* C54 niobium disilicide: MACE-MPA-0 (machine-learned potential) (remark: without LO-TO splitting) ω$_{max}$(Γ) 358 cm^-1
* ZrSi$_{2}$C$_{3}$ [Imm2]: PBEsol (remark: without LO-TO splitting) ω$_{max}$(Γ) 789 cm^-1